| Formula | Case | Functional | Remark | QCC C_Q for In-115 [MHz] |
|---|---|---|---|---|
| low-density amorphous InGaZnO4 (5.53 g/cm³) | In atom (bonded to 6 O at 2.14 to 2.29 Å), defect-free, quenched sample 6 | LAK on r²SCAN geometries | such values missed their lab check, which had only other elements; a learned potential made the glass | 164 |